Simulation summary

| Formula | Symmetry | Case | Theory | Remark | Result |
|---|---|---|---|---|---|
| an adlayer of atomic Br on Si-terminated Mo3Si(110) | - | 1.35 nm² cell | RPBE//rev-vdW-DF2 | not checked against measurements; the surface itself rearranges; lies above a mixture of thinner and denser layers in rev-vdW-DF2 | average formation energy per adsorbate with respect to Br₂ gas, 9.6 adsorbates/nm² -0.79 eV |
| step HF* + O* → OH* + F* on the (111) facet of Mo | - | - | r2SCAN+rVV10//rev-vdW-DF2 | not checked against measurements | surface reaction energy ΔE, each adsorbate in its own cell -0.95 eV |
| amorphous oxide of Ga and Zn in the atomic ratio 1:2 | - | Zn atom (bonded to 4 O; 3.67 Å from the defect) at an O vacancy holding two H (charge +2; as one H on metal and a hydroxyl; the missing O was bonded to 2 Ga and 1 Zn; nearest metals Ga at 1.8 Å, Ga at 1.9 Å, Zn at 2.3 Å, Zn at 2.7 Å and Zn at 3.6 Å) | HSE06 on r2SCAN geometries | such values missed their lab check; a learned potential made the glass | ⁶⁷Zn quadrupolar coupling constant C_Q -26.0 MHz |
| InGaZnO₄ with an amorphous structure | - | O atom (bonded to 2 In, 1 Ga and 1 Zn; 3.91 Å from the defect) at interstitial H (charge -1; as a hydroxyl; nearest metals Ga at 2.5 Å, In at 2.6 Å, Zn at 2.8 Å, Zn at 2.9 Å and In at 3.1 Å) | HSE06 on r2SCAN geometries | such values missed their lab check; a learned potential made the glass; it may ionize in a larger cell; metals trap two of the electrons, and in HSE06 such forms are almost never as stable as charge +1 | ¹⁷O quadrupolar coupling constant C_Q 2.78 MHz |
| surface step MoOCl₄* + SiH₃* → MoOCl₃* + SiH₃Cl* on the silicon-terminated (110) face of Mo₅Si₃ | - | - | harmonic transition-state theory on optB88-vdW//rev-vdW-DF2 | the same calculation in rev-vdW-DF2 missed its lab check on barriers; further bonds break past the saddle | base-10 logarithm of the per-site forward rate constant in s⁻¹ at 200 °C and unit coverages -2.9; base-10 logarithm of the per-site forward rate constant in s⁻¹ at 300 °C and unit coverages -0.1; base-10 logarithm of the per-site forward rate constant in s⁻¹ at 400 °C and unit coverages 2.0 |
| non-crystalline Si₃N₄ with 4.3 surface NH₂ and 4.3 surface NH per square nanometer | - | bis(ethylcyclopentadienyl)ruthenium adsorbed on a full inhibitor layer of acetylacetone (enol) (bound by Hacac + NH2* → C5H7O2* + NH3; 3.4 per nm²), less one molecule per cell,, 1.16 nm² supercell | transition-state theory on optB88-vdW//r2SCAN+rVV10 | not checked against measurements; one patch of a glass that a learned potential made; the slab has a lower form; with estimated vibrations | Arrhenius activation energy of molecular desorption at 250 °C 0.98 eV; decadic logarithm of the molecular desorption rate constant in s⁻¹ at 150 °C 6.6; decadic logarithm of the molecular desorption rate constant in s⁻¹ at 250 °C 8.8; decadic logarithm of the molecular desorption rate constant in s⁻¹ at 350 °C 10.3 |
| corundum (Al₂O₃) | - | interstitial argon atom | DD-RSH-CAM | the carriers may be the host's own; a lower state may be missing; the host's gap may be too wide; this method missed its lab check | (0/2-) CTL above the VBM 9.01 eV; (0/2-) CTL below the CBM 0.97 eV |
| a-In–Ga–Zn–O with cation ratio In:Ga:Zn = 2:1:1 | - | Zn atom (bonded to 5 O; 3.95 Å from the defect) at interstitial H (charge -1; as H on metal; nearest metals Ga at 1.7 Å, Ga at 1.7 Å, Ga at 2.8 Å, Ga at 3.1 Å and Zn at 3.3 Å) | LAK on r2SCAN geometries | such values missed their lab check; a learned potential made the glass; usually not the lowest form at this charge | ⁶⁷Zn quadrupolar coupling constant C_Q 21.1 MHz |
| Rh(acac)(CO)2 adsorbed on Al/Rh-terminated RhAl(110) | - | acac: acetylacetonate | detailed balance with unit sticking on rev-vdW-DF2 | this method missed its lab check on binding energies | log10 k_des(200 °C) in s⁻¹ -9.3; log10 k_des(300 °C) in s⁻¹ -4.2; log10 k_des(400 °C) in s⁻¹ -0.6 |
| gas-phase ion-pair formation e⁻ + NiCl2(OMe2) → NiCl(OMe2)⁺ + Cl⁻ + e⁻ | - | - | B2GP-PLYP-D3(BJ)//ωB97X-D3(BJ) | not checked against measurements | thermodynamic threshold (T = 0 K) 7.42 eV |
| α-quartz SiO2(0001) with 9.7 geminal silanols per nm² | - | ordered monolayer of the silanetriol C6H8O3Si (O-H* + R-Si(OH)3 → O-Si(OH)2R* + H2O, R = phenyl), 4.87 molecules per nm², 2 per cell | rev-vdW-DF2 | this kind of calculation missed its lab check; the silanes aren't cross-linked; includes a rearrangement of the surface | monolayer thickness (top atom of the uncoated surface to top atom of the molecules, excluding H) 6.1 angstrom |
| CH₂CHCH₂ on Ru(0001) | - | - | rev-vdW-DF2 | this method missed its lab check | reaction energy of formation from gaseous CH₄ and gaseous H₂ 1.61 eV |
| mixed H/F-terminated Si(110), made from the one-H-per-top-Si-atom surface by replacing 4.8 H per nm² with F | - | 1.25 nm² surface cell | HSE06//r2SCAN+rVV10 | r2SCAN+rVV10 missed its lab check on level shifts | vacuum potential energy step change from the unmodified surface, relative to the deep-slab potential 0.90 eV |
| Ti2Rh6B | Fm-3m | r2SCAN structure | PBEsol + Boltzmann transport with a constant relaxation time | the same calculation in r2SCAN missed its lab check on Hall coefficients for a constant mean free path | normal Hall coefficient at 295 K (low field, negative for n-type conduction) 3.10 ×10⁻¹⁰ m³/C |
| a-In–Ga–Zn–O with cation ratio In:Ga:Zn = 1:3:2 | - | Ga atom (bonded to 5 O at 1.83 to 2.18 Å), melt-quench model no. 3, without defects | HSE06 on r2SCAN geometries | such values missed their lab check; a learned potential made the glass | C_Q (e²qQ/h) of ⁷¹Ga 25.3 MHz |
| V substituting for Ta in amorphous Ru₅₀Ta₅₀ | - | mean of the per-site values | r²SCAN | not checked against measurements; a learned potential made the glass; only 1 site gave a value; sites were chosen for an easy hop of the host's atom | binding energy to a neighboring Ta vacancy (positive = attractive) -0.02 eV |